Computed values

crystal  symmetry  case  theory  result
Ba4PoTe3  No. 221  (001)-plane biaxial strain: +1.6%  GGA-PBEsol  strain energy per atom 5.273 meV/atom; mean in-plane normal stress in the tension-positive convention 1.189 GPa
ordered Si0.4375Ge0.5625  No. 156  uniaxially strained by +1.6% along [0001]  PET-OMat-S (machine-learned potential)  strain energy per atom 2.637 meV/atom; uniaxial stress (tension positive) 2.403 GPa
hexagonal lanthana  No. 164  uniaxially strained by -1.5% along [1-100]  GGA-PBEsol  strain energy per atom 1.078 meV/atom; uniaxial stress (tension positive) -1.475 GPa
A15 V3Ir  -  (111)-plane biaxial strain: +1.2%  PET-OMAD-S (machine-learned potential)  strain energy per atom 4.582 meV/atom; mean in-plane normal stress in the tension-positive convention 4.624 GPa